1. baddeleyite (zirconia), (Vac_{O} + Al_{Zr}) complex, charge 0, spin 1/2, on the O site with 3 Zr at a mean 2.09 Å, about C1 symmetry, nucleus: O with 1 Al at 1.92 Å and 2 Zr at 2.04 to 2.07 Å, 3.7 Å from the atom with the most spin: PBEsol on HSE06 geometries ¹⁷O hyperfine coupling (Axx + Ayy + Azz)/3 -12.4 MHz, uniaxial hyperfine constant b of the oxygen-17 nucleus (A∥ = a + 2b) -2.03 MHz, atomic spin population (Voronoi partitioning) 0.035 electrons
2. hydroxylated (010) face of beta-Ga2O3 bearing 5.8 terminal and 5.8 bridging OH groups per square nanometer, Ga atom (in C2H6GaO; bonded to O and C, and to 2 O of the surface) of the adsorbed product of the step O-GaMe2* + N2O → O-GaMe(OMe)* + N2 (earlier: GaMe3 binds at O-H and loses Me as CH4), θ = 0.73 nm⁻²: PBEsol ΔSCF on r²SCAN+rVV10 geometries (remark: not checked against measurements; the product may have lower forms) Ga 2p3/2 XPS chemical shift vs. Ga bonded to 3 C in gas-phase TMGa -0.25 eV
3. clean TiN(100), band of the Mo-O stretch of O bonded to Mo and Ti (the higher in wavenumber of 2 such; one mode per cell) at the reacting site after the step MoO2Cl2 → MoO2Cl* + Cl*, cell area 1.2 nm²: rev-vdW-DF2 (remark: such values missed their lab check in r2SCAN+rVV10; the product may have lower forms) harmonic normal-mode frequency 784 1/cm
4. hafnium oxide (HfO2) [Pca2_1, No. 29], (Vac_{O} + C_{O}) complex, q = +1, S = 1/2, 4-fold and 4-fold coordinated O sites with mean Hf–O distances of 2.18 and 2.18 Å, approximate C1 symmetry: PBEsol on HSE06 geometries (remark: this charge is never the stable one; the electron may be partly the host's own) combined contribution of all carbon atoms to the net spin magnetisation 0.63 electrons, combined contribution of all hafnium atoms to the net spin magnetisation 0.12 electrons, combined contribution of all oxygen atoms to the net spin magnetisation 0.25 electrons
5. Cu diffusion along the coincidence interface of Ru(0001) with Al-terminated α-Al2O3(0001), periodic interface cell with 3:1 surface cells, 30° between the lattices, Al2O3 strain -1.6% × -1.6%: RPBE (remark: the same calculation in r2SCAN missed its lab check; an idealized interface; the cell's two interfaces act on each other across the thin layer) excess energy of Cu on a substitutional site over the most favorable Cu configuration there 0.00 eV, energy of the Cu_Ru–v_Ru pair above the most favourable Cu configuration there 1.01 eV, relative energy of the Cu interstitial or interstitialcy, referenced to the most stable Cu state there 2.57 eV
6. antimony telluride (Sb2Te3), tellurium recoil atom, tetradymite structure, PKA bonded to 3 Sb, 140-atom supercell at 0 K, r2SCAN+rVV10 lattice, recoil along [0.09 0.91 -1 0.08], 16° from the nearest bond direction, impact parameter 0.8 Å with the Sb atom 2.9 Å ahead, single trajectory at 17.2 eV recoil energy: r²SCAN molecular dynamics PKA displacement at t = 7.4 fs 0.38 Å, PKA displacement at t = 11.89 fs 0.60 Å, PKA displacement at t = 16.55 fs 0.82 Å, PKA displacement at t = 24.46 fs 1.15 Å, PKA displacement at t = 35.33 fs 1.41 Å, PKA displacement at t = 53.07 fs 1.61 Å
7. cubic Y2O3 [Ia-3], F on O's site next to a vacancy of O, charge 0, spin 1/2, about C1 symmetry, nucleus: F with 4 Y at 2.33 to 2.58 Å, part of the defect, 2.58 Å from the atom with the most spin: PBEsol on HSE06 geometries (remark: in a test radical the isotropic part was over 25% off the all-electron value) ¹⁹F isotropic hfc constant 41.3 MHz, axial component b of the fluorine-19 hyperfine interaction (A∥ = a_iso + 2b) 9.25 MHz
8. gas-phase ion-pair formation e⁻ + Mo(vtms)(CO)5 → Mo(vtms)(CO)4⁻ + CO⁺ + e⁻, vtms: vinyltrimethylsilane: PBE0-D3(BJ)//ωB97X-D3(BJ) (remark: not checked against measurements) 0 K thermochemical limit for the reaction 13.68 eV
9. α-cristobalite SiO2(101) surface with 4.9 single silanol groups per nm², band of the rock of CH3 bonded to O (4 modes per cell) at the reacting site after the step O-Hf(OMe)3* + H2S → O-Hf(OMe)2(SH)* + MeOH (earlier: Hf(OMe)4 monomer binds at O-H and loses OMe as MeOH), cell area 1.6 nm²: DFT-PBEsol (remark: not checked against measurements; the product may have lower forms; rough, from few k-points) in-plane infrared intensity Ix + Iy per cell 130 km/mol
10. freestanding Hf0.5Zr0.5O2 membrane with (010) faces and 6 cation layers, derived from the centrosymmetric Pbcn polymorph, 4.9 x 5.7 x 5.2 Å reference cell for hkl, interleaved Hf and Zr planes, top and bottom surfaces each with 1 H2O adsorbed per 26 Å² cell: r²SCAN+rVV10 (remark: not checked against measurements; it may have no barrier to the lower form; sensitive to the arrangement of H; only metastable) relative change in interlayer spacing from the bulk value for cation layers 1 and 2 (layer 1 at the face with the higher vacuum level) -0.9 %, relative change in interlayer spacing from the bulk value for cation layers 2 and 3 (layer 1 at the face with the higher vacuum level) -0.2 %, relative change in interlayer spacing from the bulk value for cation layers 3 and 4 (layer 1 at the face with the higher vacuum level) -0.2 %, relative change in interlayer spacing from the bulk value for cation layers 4 and 5 (layer 1 at the face with the higher vacuum level) -0.3 %, relative change in interlayer spacing from the bulk value for cation layers 5 and 6 (layer 1 at the face with the higher vacuum level) -1.3 %
11. germanium (Ge), Ti_{Ge} defect: r²SCAN with HSE06 band edges (remark: a further charge may be stable; this method missed its lab check) highest stable charge state 0.00 e, lowest stable net charge -1 e
12. the reaction SiHCl3* → SiCl3* + H* on Co/Si-terminated CoSi(100) precovered with 20.5 Co per nm², 1.17 nm² cell: harmonic transition-state theory on RPBE//rev-vdW-DF2 (remark: the path may rise further; only an estimate, as no saddle converged; may be too fast, as any rise to the separated fragments isn't counted; further bonds break past the saddle) log10 of the reaction probability per incident gas molecule at 300 °C -15.3
13. clean Si0.5Ge0.5(100)-p(2×2) with buckled dimers, surface Ge atom (bonded to 3 Si, and to Pt of the adsorbate; 0.6 Å below the adsorbate-free surface's top heavy atom) beside reacted Pt(MeCp)Me3 (split into C8H13Pt (on Ge and Si) and CH3 (on Si)), θ = 0.82 nm⁻²: PBEsol ΔSCF on r²SCAN+rVV10 geometries (remark: its lab check passed, but had no case like this; one random arrangement of the alloy; a 3p hole stands in for the 3d one; other products may be lower) binding energy Eb of the germanium 3d5/2 level with respect to the vacuum level of the surface without adsorbates (calibrated to one measured line) 34.37 eV, Ge 3d5/2 BE shift from the substrate signal 0.44 eV
14. bare wz-ZnO(10-10), recoil ejection of Zn from the surface, one trajectory, Zn atom with 3 Zn-O bonds to the surface, 0.34 Å down from the highest atom, given 9.671 eV at 25° from the outward surface normal, random unshadowed azimuth, cell area 1.34 nm², T = 0 K: r²SCAN molecular dynamics potential energy gain after 11.55 fs 0.86 eV, potential energy gain after 22.68 fs 2.55 eV, potential energy gain after 35.76 fs 4.50 eV, potential energy gain after 51.78 fs 5.83 eV, potential energy gain after 72.76 fs 7.16 eV, potential energy gain after 102.76 fs 7.52 eV
15. amorphous InGaZnO_x (In/Ga/Zn molar ratio 2/1/1), O atom (neighbours Ga at 1.84 Å (which has 4 O), Ga at 1.90 Å (4 O), In at 2.14 Å (5 O); 2.1 Å from the defect) at an O vacancy (charge +2; the missing O was bonded to 1 In, 2 Ga and 1 Zn; nearest metals In at 1.9 Å, Ga at 2.2 Å, Zn at 2.2 Å, Ga at 2.3 Å and Zn at 2.9 Å), 1 eV line broadening, absolute energy scale set by the measured peak of ZnO: r²SCAN with half a core hole (remark: not checked against measurements; a learned potential made the glass) O K-edge absorption cross section at the 1st of 3 peaks 0.54 Mb, O K-edge XAS peak cross-section (peak 2 of 3) 0.81 Mb, O K-edge XANES peak cross-section (peak 3 of 3) 1.25 Mb
16. a-InGaZnO4 (cooling rate 270 K/ps), O atom (bonded to 2 In and 1 Zn; 2.98 Å from the defect) at an O vacancy with one H 3.5 Å away (charge -1; as H on metal; the missing O was bonded to 1 In and 3 Zn; the metals nearest to the vacant site are In at 1.6 Å, In at 1.8 Å, Zn at 2.0 Å, Zn at 3.6 Å and In at 3.9 Å): LAK on r²SCAN geometries (remark: such values missed their lab check; a learned potential made the glass; metals trap two of the electrons, and in HSE06 such forms are almost never as stable as charge +1; includes a lasting rearrangement of the glass) ¹⁷O quadrupole coupling C_Q (eQV_zz/h) 3.49 MHz
17. AlF2* → AlF* + F* on Al/Ru-terminated RuAl(110): RPBE//rev-vdW-DF2 (remark: the top lies below the separated reactants or products) barrier height from the adsorbed reactant to the transition state 0.47 eV
18. the gas-phase dissociation Mg(iPr)2 → Mg(iPr) + iPr: r²SCAN-D4//ωB97X-D3(BJ) (remark: not checked against measurements) ΔE_diss(0 K) 1.72 eV
19. surface step MoO2Br2* + H* → MoO2Br* + HBr* on Si-terminated tetragonal MoSi2(112) with 7.3 H per nm² already adsorbed, surface cell area 1.24 nm²: harmonic transition-state theory on r²SCAN+rVV10//rev-vdW-DF2 (remark: the same calculation in rev-vdW-DF2 missed its lab check on clean surfaces' barriers; the surface itself rearranges; the layer rearranges into a higher form than its reference, and a lower one may exist; may be too fast, as any rise to the separated fragments isn't counted) log10 of the forward rate constant in s⁻¹ at 200 °C, per site at unit coverages -2.1, log10 of the forward rate constant in s⁻¹ at 300 °C, per site at unit coverages 0.8, log10 of the forward rate constant in s⁻¹ at 400 °C, per site at unit coverages 2.8
20. Nb at the Σ11 (113)[1-10] symmetric tilt grain boundary in fcc Cu, substituting on the most open Cu site, one solute atom per 0.85 nm²: DFT (r2SCAN) (remark: this method missed its lab check) E_seg relative to a substitutional site in bulk Cu (negative if bound) -0.31 eV
21. HCO adsorbed on the (321) face of molybdenum already covered with 2.4 cyclopentadienyl ligands per square nanometer, surface cell area 1.67 nm²: r²SCAN+rVV10//rev-vdW-DF2 (remark: the same calculation in rev-vdW-DF2 missed its lab check on clean surfaces; the layer rearranges into a lower form than its reference) formation energy relative to CH4(g), H2O(g) and H2(g) 0.37 eV
22. zinc-blende CdTe [F-43m], vacancy of Te next to interstitial H, in its lowest form at each charge: DFT (r2SCAN) (remark: the pair may not be bound; not checked against measurements) relaxation volume of the defect with charge +3, electron chemical potential at the VBM 61.0 Å³, Ω_rel for q = +3 with EF at the conduction-band minimum 99.3 Å³, lower bound over defect orientations of the formation energy change per unit tensile biaxial strain in the (001) plane, charge +3, Fermi level at VBM -106 meV/%, (dE_f/dε_∥)_max over orientations, (001) biaxial strain, tension positive, q = +3, EF = E_VBM -89 meV/%, minimum ∂E_form/∂ε over orientations, uniaxial tension along [110] with lateral relaxation, charge state +3, Fermi level at Ev -55 meV/%, maximum strain derivative of the defect formation energy over orientations, uniaxial tension along [110], charge state +3, Fermi level at the VBM -39 meV/%
23. gaseous RhCp(PMe3), name: (cyclopentadienyl)(trimethylphosphine)rhodium: G0W0@ωB97X-D3(BJ)//ωB97X-D3(BJ) (remark: not checked against measurements; a ground state's spin is unsure) binding energy of occupied level 13, counted from the highest, with levels of like energy grouped 10.8 eV, binding energy of occupied level 14, counted from the highest, with levels of like energy grouped 12.0 eV, binding energy of occupied level 15, counted from the highest, with levels of like energy grouped 12.6 eV, binding energy of occupied level 16, counted from the highest, with levels of like energy grouped 12.9 eV, binding energy of occupied level 17, counted from the highest, with levels of like energy grouped 13.2 eV, binding energy of occupied level 18, counted from the highest, with levels of like energy grouped 13.4 eV
24. gaseous MgCpH, name: (cyclopentadienyl)hydridomagnesium: binary-encounter-Bethe (BEB) theory on G0W0 levels//ωB97X-D3(BJ) (remark: not checked against measurements) total cross section for ionization by electron impact at 10 eV 0.329 Å², total cross section for ionization by electron impact at 12 eV 1.48 Å², total cross section for ionization by electron impact at 15 eV 3.39 Å², total cross section for ionization by electron impact at 20 eV 6.76 Å², total cross section for ionization by electron impact at 30 eV 11.3 Å², total cross section for ionization by electron impact at 50 eV 14.6 Å²
25. rutile (titanium dioxide), Au_{Ti} defect, magnetic moment 1 μB in charge state 0 and 0 μB in charge state -1, metastable configuration in charge states 0 and -1: HISS (remark: one charge is never the lowest (negative U); depends on the cell's size; a lower state was found) configuration-coordinate difference ΔQ between the q = 0 and q = -1 equilibrium geometries 1.38 amu^½ Å, largest atomic displacement between the 0 and -1 charge states 0.15 Å
26. α-PbO2 form of TiO2 co-doped on the Ti sublattice with 1 Be and 1 W per 16 formula units, lowest-energy configuration found, zero stress: DFT (LDA) (remark: the same calculation in r2SCAN+rVV10 missed its lab check; the rutile cell is partly reconstructed; the rutile cell can't hold a distortion that may lower it; the α-PbO2-type cell is partly reconstructed; these methods wrongly put other TiO2 phases below rutile; the α-PbO2-type cell's phonons weren't tested) energy difference ΔE relative to the rutile structure -12.5 meV per formula unit
27. amorphous ternary oxide containing gallium and zinc in a mole ratio of 1 to 1, Ga atom (with a share of the trapped electrons; neighbours O at 1.86, 1.93 and 2.02 Å; nearest metal Zn at 2.50 Å; 3.48 Å from the defect) at interstitial H (charge -1; as a hydroxyl; nearest metals Zn at 2.4 Å, Zn at 2.4 Å, Zn at 2.6 Å, Zn at 2.7 Å and Zn at 3.2 Å): r²SCAN ΔSCF (remark: not checked against measurements; a learned potential made the glass; metals trap two of the electrons; includes a lasting rearrangement of the glass; without the cell's charged background, about 0.2 eV higher per unit of positive charge) Ga 2p chemical shift in binding energy, referenced to the average of all Ga sites in the defect-free film -0.87 eV
28. near-interfacial O_i defect in the Al2O3-on-4H-SiC(0001) structure, 0.4 Å into the amorphous Al2O3 from interface 2, the C face, (000-1), of 4H-SiC against Al2O3, bonded to 1 C + 2 Si at charge +2, bonded to 1 Al + 1 C at charge -2: hybrid DFT (HSE06) (remark: one site in one model; includes a wider rearrangement of the stack; involves a charge that breaks a bond of the interface's own; not converged with the cell's size; this method missed its lab check; includes rebonding) configuration-coordinate difference ΔQ between the 0 and -2 charge states 11.9 amu^½ Å
29. hexagonal lanthanum oxide, Ni_{La} defect, N↑ − N↓ equivalent to 3 μB at q = 0 and 2 μB at q = -1: DD-r²SCAN (remark: such values missed their lab check) structural relaxation energy of the q = 0 state from the atomic positions of the q = -1 state 1.38 eV, SHR in charge state 0, from the geometry of charge state -1 29, accepting-mode phonon energy ħΩ for charge state 0, along the 0/-1 configuration coordinate 44 meV, structural relaxation energy of the q = -1 state from the atomic positions of the q = 0 state 1.42 eV, SHR in charge state -1, from the geometry of charge state 0 33, accepting-mode phonon energy ħΩ for charge state -1, along the 0/-1 configuration coordinate 39 meV
30. a shorted capacitor of polar (Pca21) ZrO2 (001) between Co-ended CoSi2(001) electrodes, 8 cation planes thick, fluorite-type CoSi2 strained to fit the film, abrupt single-domain model, polarization counted from cubic fluorite, polarized from bottom to top, with one O moved from the film's outermost layer into the electrode at the top interface, one per 53 Å², neutral cell: r²SCAN+rVV10 (remark: this method missed its lab check) energy change on moving that oxygen atom into the electrode 3.46 eV
31. the gas-phase dissociative electron attachment e⁻ + NbHEt4 → NbEt4 + H⁻: r²SCAN-D4//ωB97X-D3(BJ) (remark: not checked against measurements) 0 K thermochemical limit for the reaction 1.70 eV
32. aqueous W-O scission with F⁻ as the etching species (WO2(OH)-OWO2OH cluster for WO3), 6 added explicit waters, c(etchant) = 1 mol/L, via initial addition of the new group to the metal: ωB97M-V/C-PCM//B3LYP-D4 (remark: this method missed its lab check; includes the metal's uptake of water; the metal may hold too few waters; forms with a further bridge, which can be much lower, were left out) relative Gibbs energy of the pre-reactive complex (25 °C, separated reactants as zero) -126.7 kJ mol⁻¹, ΔG of TS1 for W-F bond formation at 25 °C with respect to the separate reactants -100.7 kJ mol⁻¹, Gibbs free energy change from the separated reactants to the bond-intact intermediate bearing a new non-water ligand on the metal center at 25 °C -153.5 kJ mol⁻¹, Gibbs free energy of TS2 (W–O bond cleavage) relative to the separated reactants at 25 °C -112.4 kJ mol⁻¹, relative Gibbs energy of the post-reaction complex (25 °C, separated reactants as zero) -111.4 kJ mol⁻¹